Simulation summary

Calculations on ordered In$_{0.75}$Al$_{0.25}$As (space group Cc, #9) with LAK (remark: doubtful: it includes the strain energy of another functional's geometry) yield an energy relative to the Cm ordering with 42% unlike pairs of -0.180 meV per atom.